We ran B3LYP-D4/C-PCM with no outer waters on [Ti(C$_{9}$H$_{6}$NO)(OH)$_{3}$(H$_{2}$O)] in aqueous solution (distorted octahedral, singlet, ligand bound by 1 phenolic O and 1 ring N; ligand, in any protonation state: 8-hydroxyquinolinate) and found that its O–H bond length for the most positively charged H is 0.970 Å, its E$_{ZPE}$ is 506.6 kJ mol⁻¹ and its CN(Ti) is 6.

When aqueous [Sn(OH)(H2O)5]³⁺ (octahedral, singlet) is calculated with B3LYP-D4/C-PCM with no outer waters, the O–H bond length for the most positively charged H is 0.978 Å, the E$_{ZPE}$ is 368.6 kJ mol⁻¹ and the CN(Sn) is 6.